TaCoAl intermetallic [Cmmm], at 3 GPa | PBEsol | N(E) within ~0.2 eV of EF 0.775 states/eV per atom